Simulation summary

- ZrO2 [Pca21], Cl on O's site, on the 4a site with 3 Zr + 1 O neighbours at a mean 2.23 Å: DFT-HSE06 distance between Cl and its nearest neighbor Zr in the +1 charge state 2.39 Å, magnitude of the Cl displacement from its lattice site for defect charge +1 0.29 Å, distance between Cl and its nearest neighbor Zr in the 0 charge state 2.40 Å, magnitude of the Cl displacement from its lattice site for defect charge 0 0.26 Å, distance between Cl and its nearest neighbor Zr in the -1 charge state 2.42 Å, magnitude of the Cl displacement from its lattice site for defect charge -1 0.27 Å